First-principles data

1. orthorhombic Mg6Pd2AlGa (No. 25), -1% uniaxial strain along [010]: vdW-DF-cx density of electronic states g(E) within roughly 0.2 eV on either side of the Fermi level 0.372 states/eV per atom